CdGeNP (P3m1, trigonal) was studied in PET-OMat-S (machine-learned potential), where its VRH shear modulus G equals 36.18 GPa, its modulus of elasticity (Hill average) equals 93.51 GPa, its elastic modulus C11 equals 129.4 GPa, its elastic modulus C12 equals 55.35 GPa, its elastic modulus C13 equals 34.36 GPa and its elastic modulus C33 equals 169.6 GPa.

Cd5ZnO6 (cadmium zinc oxide) (P-3m1, trigonal) (at 10 GPa) was studied in DFT (LDA), where its volume per atom equals 11.3 Å³ per atom.

barium aluminum niobate (Fm-3m, cubic) was studied in DFT-r2SCAN, where its calculated energy gap equals 3.53 eV.

Within r²SCAN0, zinc blende tin carbide (F-43m, cubic) is found to have a calculated energy gap of 2.45 eV.